{"compound": "Pt6GaBi", "space_group": "P4/mmm", "system": "Hg substituting for Ga, 1 in 4", "method": "PBE", "energy of substitution [eV]": 1.6}
{"compound": "Al2Ru", "space_group": "I4/mmm", "system": "Mn substituting for Ru, 1 of 9 replaced", "method": "PBE", "energy of substitution [eV]": 1.3}
{"compound": "Pd2MoNbSi2", "space_group": "Pmn21", "system": "neutral Si-on-Nb antisite, 24-site supercell", "method": "PBE", "average outward displacement of the defect's nearest neighbors [Å]": -0.012, "displacement d_max of the most displaced host atom [Å]": 0.161}
{"compound": "CaCl2", "space_group": "Fm-3m", "system": "(111) surface, 7.6 Å film", "method": "SCAN", "EA [eV]": 1.9}
{"compound": "In3PAs2", "space_group": "P3m1", "system": "(11-20) surface, 4.3 Å film", "method": "PBEsol", "EA [eV]": 3.6}
{"compound": "hexagonal BiNa3", "space_group": "P63/mmc", "system": "neutral Bi self-interstitial, Bi-rich environment, 24 atoms per supercell", "method": "PBEsol", "remark": "doubtful: the cell, or its vacuum, may be too small for this result", "formation energy [eV]": 0.7}
{"compound": "TiCo2Hg", "space_group": "Fm-3m", "method": "PBE", "ΔH_f [eV atom⁻¹]": 0.0}
{"compound": "NiRuSi4", "space_group": "P4/mmm", "system": "neutral Si-on-Ni antisite, 24-atom supercell, referenced to the pure elements", "method": "PBE", "formation energy [eV]": 1.8}
{"compound": "NiIn4", "space_group": "Ccce", "method": "r²SCAN", "density of states within about 0.2 eV of the Fermi energy [states/eV per atom]": 0.474}
{"compound": "W3MoS6Se2", "space_group": "Cm", "system": "neutral S-on-Se antisite (next to 3 W), 36-atom cell, from the pure elements", "method": "PET-OMAD-S+D3(BJ) (machine-learned potential)", "formation energy [eV]": -0.7}
{"compound": "Mo3NbTa4C6", "space_group": "Pm", "method": "PBEsol", "mean nearest-neighbour (NN) distance of niobium for a coordination number of 3 [Å]": 2.199, "mean nearest-neighbour (NN) distance of molybdenum for a coordination number of 3 [Å]": 2.103}
{"compound": "(010) MoW4 surface", "space_group": "Fmmm", "system": "thickness t = 4.5 Å", "method": "PBE", "avg. NN distance r_NN [Å]": 2.598, "film thickness measured between the outermost atomic centers [Å]": 2.117, "shortest interatomic contact [Å]": 2.534}
{"compound": "MgCdZnO3", "space_group": "Imm2", "system": "(100) surface, 10.0 Å film", "method": "PBEsol", "EA [eV]": 4.6}
{"compound": "(010) CuSrBaO3 surface", "space_group": "Imm2", "system": "thickness t = 8.0 Å", "method": "LDA", "EA [eV]": 2.9}
{"compound": "In3PAsSb", "space_group": "Imm2", "method": "PET-OMAD-S (machine-learned potential)", "volume per atom [A^3/atom]": 29}
{"compound": "InGaSeTe", "space_group": "P3m1", "system": "sheet, 3 layers", "method": "LDA", "remark": "doubtful", "EA [eV]": 4.6}